Calculated properties

| formula | case | theory | remark | quadrupole coupling C_Q of ⁶⁷Zn [MHz] | field-gradient asymmetry η |
|---|---|---|---|---|---|
| a-InGaZnO$_4$ (cooling rate 270 K/ps) | Zn atom (with a share of the trapped electrons; neighbours O at 1.85, 2.08 and 2.13 Å; nearest metal In at 2.53 Å; 4.87 Å from the defect) at interstitial H (charge -1; as a hydroxyl; nearest metals Zn at 2.1 Å, Ga at 2.3 Å, Ga at 2.5 Å, In at 2.9 Å and In at 3.2 Å) | HSE06 on r²SCAN geometries | such values missed their lab check; a learned potential made the glass; metals trap two of the electrons, and in HSE06 such forms are almost never as stable as charge +1; includes a lasting rearrangement of the glass | -30.3 | 0.45 |